baddeleyite (zirconium dioxide), substitutional barium impurity at the zirconium site, charge -1, spin 1/2, about C1 symmetry, nucleus: Zr with 7 O at 2.01 to 2.74 Å, 2.74 Å from the atom with the most spin / DFT-HSE06 (remark: this charge is never the stable one; the isotropic part is numerically unsure by about 3 MHz; the isotropic part lacks core polarization) / ⁹¹Zr Fermi contact term A$_{iso}$ 9.98 MHz
monoclinic gallium(III) oxide, magnesium–magnesium defect pair (Mg$_{\mathrm{Ga}}$–Mg$_{\mathrm{Ga}}$), charge 0, spin 1, on the Ga site with 4 O at a mean 1.84 Å and the Ga site with 6 O at a mean 2.00 Å, about C1 symmetry, nucleus: Ga with 4 O at 1.81 to 1.90 Å, 4.82 Å from the atom with the most spin / PBEsol on HSE06 geometries (remark: the isotropic part lacks core polarization) / A$_{iso}$(⁶⁹Ga) -27.7 MHz / dipolar hyperfine coupling T(⁶⁹Ga) (A∥ = A$_{iso}$ + 2T) 0.58 MHz